DFT results

pristine tungsten (100) surface, one impact of a neutral 8 eV He atom, normally incident, aimed 1.27 Å from a top-layer W atom and 1.01 Å from one 1.5 Å deep, substrate temperature 0 K, depths relative to the highest substrate atom, negative above it / r2SCAN molecular dynamics (remark: one trajectory, not a mean) / net potential-energy increase ΔE_p after 97.7 fs 0.26 eV
Cl-passivated 2×1 Si(100) surface with each dimer atom capped by a single Cl, one impact of a neutral 25 eV Ar atom, incident along the normal, on a line that passes 0.51 Å from Cl 1.9 Å above the top and 0.27 Å from Si at the top, slab at 0 K, depths below the host's highest atom, negative above it / r2SCAN molecular dynamics (remark: one trajectory, not a mean) / net potential-energy increase ΔE_p after 45.9 fs 3.04 eV / net potential-energy increase ΔE_p after 63.7 fs 7.91 eV / net potential-energy increase ΔE_p after 87.9 fs 12.43 eV / net potential-energy increase ΔE_p after 116 fs 15.29 eV / net potential-energy increase ΔE_p after 200 fs 14.95 eV / net potential-energy increase ΔE_p after 242 fs 13.76 eV
clean monoclinic HfO2(-111) surface, one impact of a neutral 25 eV H atom, perpendicular impact on a slab at 0 K, lateral offsets of 0.80 Å from O lying 1.2 Å below the uppermost host atom and 1.59 Å from Hf lying 1.2 Å below it, depth negative above that atom / r2SCAN molecular dynamics (remark: one trajectory, not a mean) / net potential-energy increase ΔE_p after 5.7 fs 2.36 eV / net potential-energy increase ΔE_p after 6.7 fs 0.87 eV / net potential-energy increase ΔE_p after 13.3 fs 1.16 eV / net potential-energy increase ΔE_p after 16 fs 8.74 eV / net potential-energy increase ΔE_p after 19.3 fs 0.84 eV / net potential-energy increase ΔE_p after 25 fs 2.31 eV
pristine platinum (111) surface, one impact of a neutral 6.8 eV Xe atom, 30° off normal, 0 K slab, initial line of flight 1.38 and 1.12 Å from two Pt atoms of the top layer, depth z positive into the slab from the outermost host atom / r2SCAN molecular dynamics (remark: one trajectory, not a mean) / net potential-energy increase ΔE_p after 123.2 fs 2.31 eV / net potential-energy increase ΔE_p after 153.2 fs 2.39 eV / net potential-energy increase ΔE_p after 212.2 fs 2.17 eV / net potential-energy increase ΔE_p after 241.1 fs 2.05 eV / net potential-energy increase ΔE_p after 270.2 fs 1.96 eV / net potential-energy increase ΔE_p after 328.8 fs 1.26 eV
amorphous SiO2 with 4.1 Si-CH3 per nm², one impact of a neutral 25 eV Ar atom, incident along the normal, aimed at a point 0.1 Å from the highest Si atom, on a line that passes 1.28 Å from H 1.7 Å above the top and 1.40 Å from C 0.8 Å above the top, slab at 0 K, depths below the host's highest atom, negative above it / r2SCAN molecular dynamics (remark: the total energy wasn't well conserved; one trajectory, not a mean; a learned potential made the glass) / net potential-energy increase ΔE_p after 1.2 fs -0.01 eV / net potential-energy increase ΔE_p after 7.1 fs 0.07 eV / net potential-energy increase ΔE_p after 13 fs 0.61 eV / net potential-energy increase ΔE_p after 19.1 fs 2.09 eV / net potential-energy increase ΔE_p after 25.5 fs 4.16 eV / net potential-energy increase ΔE_p after 34.3 fs 11.06 eV